Ti$_{2}$Fe$_{2}$IrPdAl$_{2}$ (space group P-4m2) / r2SCAN meta-GGA / Ti–Fe nearest-neighbor distance 2.58 Å / Ti–Ir nearest-neighbor distance 2.58 Å / Fe–Al nearest-neighbor distance 2.60 Å / Pd–Al nearest-neighbor distance 2.60 Å
Hf2Fe3Pt (space group P63/mmc) / r2SCAN meta-GGA / first-neighbor distance r(Fe–Fe) 2.39 Å / Fe–Pt nearest-neighbor distance 2.58 Å / Hf–Pt nearest-neighbor distance 2.94 Å
ScPtAs (space group F-43m) / r2SCAN meta-GGA / Pt–As nearest-neighbor distance 2.65 Å / Sc–Pt nearest-neighbor distance 2.65 Å
Na$_{2}$CaNiF$_{6}$ (space group P2$_{1}$/c) / r²SCAN+U / number of 3d electrons per nickel atom in filled states 8.1 / barycentre of the filled part of the Ni 3d band referenced to the valence band edge E$_{v}$ -1.35 eV / number of 2p electrons per fluorine atom in filled states 5.8 / barycentre of the filled part of the F 2p band referenced to the valence band edge E$_{v}$ -2.51 eV
Na$_{2}$ZnFe(PO$_{4}$)$_{2}$ (space group P2$_{1}$/c) / r²SCAN+U / number of 3d electrons per zinc atom in filled states 10 / barycentre of the filled part of the Zn 3d band referenced to the valence band edge E$_{v}$ -5.55 eV / number of 3d electrons per iron atom in filled states 6.2 / barycentre of the filled part of the Fe 3d band referenced to the valence band edge E$_{v}$ -3.05 eV / number of 3p electrons per phosphorus atom in filled states 1.1 / barycentre of the filled part of the P 3p band referenced to the valence band edge E$_{v}$ -6.48 eV
Li$_{2}$Pd$_{2}$Cd$_{2}$InSn (space group P-4m2) / r2SCAN meta-GGA / mean atomic volume 17 Å^3/atom
Pt$_{3}$Cu$_{3}$Zn$_{2}$ (space group Pmmm) / r2SCAN meta-GGA / ratio of absorption cross-section to particle volume for a small sphere suspended in water at wavelengths of 400 to 700 nm 18 μm²/μm³ / ratio of absorption cross-section to particle volume for a small sphere suspended in water at wavelengths of 700 to 1350 nm 4.4 μm²/μm³
AgTa4S8 (space group Pm) / r²SCAN+rVV10 / E$_{form}$ -1.1 eV per atom
HfVIrAl (space group F-43m) / r2SCAN meta-GGA / number of 3p electrons per aluminum atom in filled states 2.5 / barycentre of the filled part of the Al 3p band referenced to the valence band edge E$_{v}$ -3.41 eV
LiRh (space group P-6m2) / r2SCAN meta-GGA / first-neighbor distance r(Li–Li) 2.65 Å / first-neighbor distance r(Rh–Rh) 2.65 Å
TaV$_{2}$Ga$_{2}$ (space group P4/mbm) / r2SCAN meta-GGA / Bader volume averaged over Ta sites 18.1 Å^3 / Bader volume averaged over V sites 11.6 Å^3 / Bader volume averaged over Ga sites 16.5 Å^3
LuAgSe$_{2}$ (space group P-3m1) / r2SCAN meta-GGA / electron effective mass for density of states calculations 3.0 m_0 / conduction band effective density of states N$_{c}$ at room temperature 1.3e+20 per cm³ / splitting between the lowest and second-lowest conduction bands 1.37 eV / hole effective mass m$_{p}$* 0.42 m_0 / density-of-states mass m$_{d}$* for holes 0.79 m_0 / effective density of states for holes at room temperature 1.8e+19 per cm³
RbAg$_{2}$PSe$_{3}$S (space group Cm) / r²SCAN+rVV10 / P–S nearest-neighbor distance 2.05 Å / P–Se nearest-neighbor distance 2.22 Å / Ag–S nearest-neighbor distance 2.63 Å / Rb–S nearest-neighbor distance 3.31 Å
Sc5O6 (space group C2/m) / r2SCAN meta-GGA / Sc–O nearest-neighbor distance 2.14 Å
C$_{20}$H$_{17}$N$_{3}$ (space group P2$_{1}$) / r²SCAN+rVV10 / E$_{hull}$ 197 meV/atom / cohesion energy 5.18 eV per atom / density ρ 1.41 g/cm3
RhMoO$_{4}$ (space group I4$_{1}$md) / r²SCAN+U / paramagnetic Curie–Weiss temperature 8.6 K
ZrGeTeSe3 (space group Cmc21) / r²SCAN+rVV10 / average partial charge on zirconium by Bader partitioning 1.85 e / average partial charge on germanium by Bader partitioning 0.56 e / average partial charge on tellurium by Bader partitioning -0.18 e / average partial charge on selenium by Bader partitioning -0.74 e
Ti$_{3}$Ta$_{2}$Ge$_{3}$ (space group P6$_{3}$/mcm) / r2SCAN meta-GGA / incompressibility 155 GPa
BaAu$_{2}$O$_{4}$ (space group I4$_{1}$/a) / r2SCAN meta-GGA / electron effective mass 5.00 m_0
La$_{3}$Ni$_{4}$Sn$_{2}$ (space group C2/m) / r2SCAN meta-GGA / g(E$_{F}$) 0.58 per eV per atom
CrMn$_{3}$Pt$_{12}$ (space group P4/mmm) / r2SCAN meta-GGA / site-resolved magnetic moment (Cr) 2.97 μ_B
Na2CeNpTe4 (space group P2/m) / r²SCAN+rVV10 / E$_{form}$ -1.5 eV per atom
NaPtCd2 (space group Fm-3m) / r2SCAN meta-GGA / Bader volume averaged over Na sites 7.8 Å^3 / Bader volume averaged over Pt sites 26.4 Å^3 / Bader volume averaged over Cd sites 20.2 Å^3
Li$_{3}$Mn$_{3}$Ti$_{2}$O$_{10}$ (space group P-1) / HSE06 hybrid DFT / calculated bandgap 2.9 eV